Calculated properties

NdMg2Cu9 [P63/mmc]
functional: r2SCAN
mean Bader basin volume (Nd): 18.6 Å³
mean Bader basin volume (Mg): 6.4 Å³
mean Bader basin volume (Cu): 15.9 Å³

C11H17F3N2O2 [P-1]
functional: r2SCAN + spin-orbit coupling
r2SCAN gap with the coupling: 3.25 eV

LaCu9Ag2 [R-3m]
functional: r2SCAN
nearest neighbours (Cu–Cu): 2.42 Å
nearest neighbours (Cu–Ag): 2.80 Å
nearest neighbours (La–Cu): 2.89 Å

Co2Hf3Ru [P4/mmm]
functional: r2SCAN
shear modulus: 90.5 GPa
Young's modulus: 230 GPa
Poisson ratio: 0.27
density: 12.8 g/cm³
hydrostatic bulk modulus: 169 GPa
universal anisotropy index: 0.11

Na4P3 [Cmcm]
functional: r2SCAN
bulk modulus: 30 GPa

As2CoTi3Zr3 [P-62m]
functional: r2SCAN
mean interband ε2 from 800 to 2500 nm: 39

vacancy-ordered double perovskite Cl6K2Pd [Fm-3m]
functional: r2SCAN shifted to the HSE06 gap
direct absorption at 589 nm: 0.00 per μm
efficiency of an ideal solar cell 0.5 μm thick by direct absorption: 6.2 %

Ba2NaO [Cmme]
functional: r2SCAN+rVV10
states at the Fermi level per eV per atom of its element (Ba 5d): 0.50
states at the Fermi level per eV per atom of its element (O 2p): 0.042

Ge3Sr2Zn [Fmmm]
functional: r2SCAN
interband ε2 (3 eV): 13
interband ε2 (5 eV): 7.6

K4S8U3Zr [R-3m]
functional: r2SCAN+rVV10
mean Bader basin volume (K): 20.4 Å³
mean Bader basin volume (U): 21.2 Å³
mean Bader basin volume (Zr): 14.5 Å³
mean Bader basin volume (S): 30.8 Å³

Ba3Mn2O8 [R-3m]
functional: r2SCAN+U
hole mass (in the ab plane): 7.1 m_e
hole mass (along c): 12 m_e

Cl9Cs3Fe2 [P63/mmc]
functional: r2SCAN+U+rVV10
bulk modulus: 17 GPa